Calculated properties

| Crystal | Space group | Case | Method | Result |
|---|---|---|---|---|
| Cd2SSe | P3m1 | - | r2SCAN | calculated smallest direct gap 1.201 eV |
| Ta3Nb2C2N3 | P3m1 | Ru substituting for Ta (site 1 of 3), 1 in 12 | HSE06 | density of states within about 0.4 eV of the Fermi level 0.258 states/eV per atom |